Calculated properties

one Cs atom on a substrate-free 1T-PtS2 single layer with an isolated S vacancy in the upper atomic plane of S | r²SCAN+rVV10 (remark: not checked against measurements) | barrier to pass through the sheet from where it lands (from above): 6.65 eV | barrier to pass through the sheet from where it lands (from below): 6.35 eV